Within r²SCAN+U shifted to the HSE06 gap, LiCr3O8 [C2/m, monoclinic] is found to have a refractive index at long wavelengths of 2.26, an electronic permittivity of 5.13, a refractive index at 589 nm of 2.40, a birefringence at long wavelengths of 0.049, a birefringence at 589 nm of 0.085 and a Abbe number of 11.

Ti8GeSb2 [C2/m, monoclinic] was studied in r2SCAN meta-GGA, where its mean Bader charge (Ti) equals 0.59 e, its mean Bader charge (Ge) equals -1.61 e and its mean Bader charge (Sb) equals -1.57 e.